Computed values

Formula  Symmetry  Case  Method  Remark  Result
hexagonal BaPtZn intermetallic  P63/mmc  Cd(Zn) defect, substituted fraction x = 1/12  r2SCAN+SOC  -  density of states within about 0.4 eV of the Fermi level 0.420 states/eV per atom
tetragonal Ta3Cr5N4 (tantalum chromium nitride)  P4mm  -  r2SCAN+SOC  doubtful  density of states within about 0.4 eV of the Fermi level 0.415 states/eV per atom; largest spin moment on one atom 3.148 μB; largest orbital moment on one atom, in size 0.026 μB
HfTiMoNi intermetallic  -  (110) thin film, ≈9 Å thick, Ni → Fe substitution at the outermost Ni sites  DFT-r2SCAN  doubtful  density of states within about 0.2 eV of the Fermi level 0.851 states/eV per atom; spin polarisation near the Fermi level -21.30 %; largest spin moment on one atom 2.664 μB
orthorhombic Mg2NiGa8 intermetallic  Cmmm  Pb(Ga) defect (site 2 of 3), substituted fraction x = 1/24  DFT-PBEsol  -  substitution energy 0.66 eV
SrMg2Zn9  C2/m  neutral He interstitial, 36-atom cell  HSE03  -  density of states within about 0.4 eV of the Fermi level 0.260 states/eV per atom
Mg5Pt6Al  Immm  neutral Mg vacancy (site 1 of 3), 24-atom cell, from the pure elements  PET-MAD-S 1.6 (machine-learned potential)  -  defect formation energy 2.26 eV
tetragonal FeSb2O6(100) surface  P42/mnm  t_film = 7.0 Å  DFT-HSE06  doubtful: it includes the strain energy of another functional's geometry  surface energy 1.31 J/m²
monoclinic Li6Ac2As3P  Cm  -  DFT-PBEsol  -  energy of formation -0.99 eV per atom